{"formula": "Rb₂Mg₂AsBi", "sg": "P4mm", "xc": "r2SCAN", "remark": "doubtful", "mean lattice thermal conductivity at 300 K [W/(m K)]": 2.191, "lattice thermal conductivity across the c axis at 300 K [W/(m K)]": 2.880, "lattice thermal conductivity along the c axis at 300 K [W/(m K)]": 0.812, "mean lattice thermal conductivity at 300 K with a single isotope of each element [W/(m K)]": 2.216}
{"formula": "zircon-type lanthanum orthovanadate", "xc": "PBEsol", "mean lattice thermal conductivity at 300 K [W/(m K)]": 7.705, "lattice thermal conductivity across the c axis at 300 K [W/(m K)]": 6.829, "lattice thermal conductivity along the c axis at 300 K [W/(m K)]": 9.458, "mean lattice thermal conductivity at 300 K with a single isotope of each element [W/(m K)]": 7.711}
{"formula": "delafossite copper aluminum dioxide", "sg": "R3̄m", "case": "biaxial ε∥ = -1%, (112̄0) plane", "expt.": "unstrained CuAlO2 (delafossite, R-3m): thermal conductivity 3.5 W/(m K) (298 K), thermal conductivity 3.5 W/(m K) (298 K, bulk material)", "xc": "PET-MAD-S 1.6 (machine-learned potential)", "mean lattice thermal conductivity at 300 K [W/(m K)]": 67.08, "lattice thermal conductivity across the c axis at 300 K [W/(m K)]": 56.97, "lattice thermal conductivity along the c axis at 300 K [W/(m K)]": 87.29, "mean lattice thermal conductivity at 300 K with a single isotope of each element [W/(m K)]": 68.38}
{"formula": "In₂GaP₃", "sg": "I4̄m2", "case": "under 2 GPa pressure", "xc": "PET-OMat-S (machine-learned potential)", "mean lattice thermal conductivity at 300 K [W/(m K)]": 38.75, "lattice thermal conductivity across the c axis at 300 K [W/(m K)]": 42.60, "mean lattice thermal conductivity at 300 K with a single isotope of each element [W/(m K)]": 39.58}